Calculated properties

Ni3PdPt4Bi8 intermetallic in P-3m1 was studied in PET-OMat-S (machine-learned potential), where its volume equals 22.1 Å³/atom.
Within SOGGA, the point defect V_{Ti}^{0} in silver copper titanium sulfide (Ag2CuTiS4) in I-42m (supercell of 40 atoms) (remark: doubtful: the average over energy may be far from the value at the Fermi level itself, and can even change the other way) is found to have a density of states within about 0.4 eV of the Fermi level of 0.601 states/eV per atom.
The (11-20) surface of SrZn2In in R3m (6.6 Å film) was studied in HSE06 (remark: doubtful), where its density of states within about 0.2 eV of the Fermi level equals 0.406 states/eV per atom.
Ca6SeTe4S in C2/m was studied in r2SCAN, where its hole mass (harmonic mean over directions) equals 0.380 m_e, its shear modulus (Hill average) equals 29.56 GPa, its Young's modulus (Hill average) equals 72.48 GPa, its energy of mixing from Ca6SeTe5 and Ca6SeS5 in the C2/m structure equals 28.05 meV/atom, its Poisson's ratio (Hill average) equals 0.226 and its longitudinal speed of sound in a polycrystal equals 4.577 km/s.
magnesium lead selenide (MgPb2Se3) in P-3m1 was studied in r²SCAN+SOC, where its volume equals 26.3 Å³/atom.
Within PBEsol, the point defect Lu_{Y} (17-fold site) in yttrium silicide (YSi3) in I4/mmm (1 of 8 replaced) is found to have a density of states within about 0.4 eV of the Fermi level of 0.371 states/eV per atom.
Ag2Al in P2/m was studied in PBEsol (remark: doubtful: the k-mesh, or the interpolation on it, may be too coarse), where its lattice constant a equals 4.173 Å, its lattice constant b equals 3.714 Å and its lattice constant c equals 6.566 Å.
MnNi2Al4 intermetallic in R-3m was studied in r2SCAN, where its density of states within about 0.4 eV of the Fermi level equals 0.448 states/eV per atom, its spin polarisation near the Fermi level equals -29.47 % and its largest spin moment on one atom equals 3.030 μB.
lutetium indium arsenide (LuIn8As9) in Cm (middle pair) was studied in HSE06, where its calculated widest gap near the Fermi level equals 0.853 eV, its calculated gap between filled and empty levels equals 0.853 eV and its interaction energy of the pair (negative for attraction) equals -0.029 eV.
Within HSE06, SrFe2NAs (1 0 0) in Cmcm (thickness t = 7.7 Å) (remark: doubtful) is found to have a work function of 3.37 eV.
Within PBEsol, Nb6Zn2MgIn3 intermetallic in I4mm is found to have a formation energy of 0.00 eV/atom.
Within LDA, the point defect As_{P} (site 1 of 3) in calcium iridium rhodium phosphide (Ca2Ir3RhP4) in C222 (1 of 12 replaced) (remark: doubtful: it includes the strain energy of another functional's geometry) is found to have a substitution energy of 1.16 eV.
The point defect Ga_{Sn}^{0} in Fe3GaSn2 intermetallic in P6/mmm (supercell of 36 atoms) was studied in r2SCAN (remark: doubtful), where its net spin moment of the cell equals 0.000 μB and its largest spin moment on one atom equals 2.498 μB.
Ti3Pd5 intermetallic in P4/mmm was studied in HISS, where its calculated band gap equals 0.00 eV.
Within PBEsol, Pb8Cd2SeS5Te4 in Cm (remark: doubtful) is found to have a mean electron effective mass of 0.19 m_e.
The point defect Cd_{Ag} (3-fold site) in calcium ruthenium silver oxide (Ca2RuAg3O6) in C2/m (1 of 9 replaced) was studied in r²SCAN+D3(BJ) (remark: not the ground state), where its calculated widest gap near the Fermi level equals 0.263 eV and its calculated gap between filled and empty levels equals 0.000 eV.